First-principles data

neutral Te atom interacting with a neutral Ta atom in vacuum, zero of energy at infinitely separated atoms, lowest electronic state obtained by scalar-relativistic LDA (remark: not checked against measurements; lacks spin-orbit coupling, which matters here) → V(r = 1.1 Å) 187.1 eV, V(r = 1.2 Å) 122.7 eV, V(r = 1.3 Å) 80.40 eV, V(r = 1.4 Å) 53.06 eV, V(r = 1.5 Å) 33.91 eV, V(r = 1.6 Å) 20.88 eV
pair of neutral K atoms in vacuum, zero of energy at infinitely separated atoms, lowest electronic state obtained by scalar-relativistic MP2 (remark: not checked against measurements) → V(r = 0.2 Å) 7126.9 eV, V(r = 0.25 Å) 4585.5 eV, V(r = 0.3 Å) 3089.4 eV, V(r = 0.35 Å) 2121.0 eV, V(r = 0.4 Å) 1510.1 eV, V(r = 0.45 Å) 1112.6 eV
neutral Na atom interacting with a neutral Pt atom in vacuum, zero of energy at infinitely separated atoms, lowest electronic state obtained by scalar-relativistic ωB97M-V (remark: not checked against measurements) → V(r = 0.25 Å) 8171.0 eV, V(r = 0.3 Å) 5219.0 eV, V(r = 0.35 Å) 3501.9 eV, V(r = 0.4 Å) 2445.4 eV, V(r = 0.45 Å) 1751.0 eV, V(r = 0.5 Å) 1272.8 eV
an isolated pair of neutral Ne and Kr atoms, lowest electronic state found, relative to the separate atoms by scalar-relativistic CCSD(T) (remark: the same calculation in r2SCAN missed its lab check on noble gases' repulsion below 80 eV) → V(r = 1 Å) 64.76 eV, V(r = 1.1 Å) 44.52 eV, V(r = 1.2 Å) 31.94 eV, V(r = 1.3 Å) 23.48 eV, V(r = 1.4 Å) 17.31 eV, V(r = 1.5 Å) 12.62 eV
neutral N atom interacting with a neutral Sr atom in vacuum, zero of energy at infinitely separated atoms, lowest electronic state obtained by scalar-relativistic PBE0 (remark: not checked against measurements) → V(r = 1.6 Å) 0.426 eV, V(r = 1.8 Å) -1.104 eV, V(r = 2 Å) -1.305 eV
neutral As atom interacting with a neutral I atom in vacuum, zero of energy at infinitely separated atoms, lowest electronic state obtained by scalar-relativistic ωB97M-V (remark: not checked against measurements) → V(r = 1.3 Å) 60.54 eV, V(r = 1.4 Å) 40.55 eV, V(r = 1.5 Å) 26.67 eV, V(r = 1.6 Å) 17.02 eV, V(r = 1.8 Å) 5.755 eV, V(r = 2 Å) 0.605 eV
neutral Ge atom interacting with a neutral Rb atom in vacuum, zero of energy at infinitely separated atoms, lowest electronic state obtained by scalar-relativistic r²SCAN (remark: not checked against measurements) → V(r = 0.7 Å) 594.3 eV, V(r = 0.8 Å) 351.5 eV, V(r = 0.9 Å) 220.8 eV, V(r = 1 Å) 144.8 eV, V(r = 1.1 Å) 97.17 eV, V(r = 1.2 Å) 65.87 eV
neutral Rh atom interacting with a neutral Os atom in vacuum, zero of energy at infinitely separated atoms, lowest electronic state obtained by scalar-relativistic LDA (remark: not checked against measurements) → V(r = 0.9 Å) 394.3 eV, V(r = 1 Å) 234.2 eV